Simulation summary

Ga at a substitutional site in carbon (C) [Fd-3m] was studied in DFT (r2SCAN), where its nearest-neighbour Ga–C distance, charge state 0 equals 1.77 angstrom, its displacement of Ga from the lattice site in charge state 0 equals 0.03 angstrom, its nearest-neighbour Ga–C distance, charge state -1 equals 1.78 angstrom and its displacement of Ga from the lattice site in charge state -1 equals 0.00 angstrom.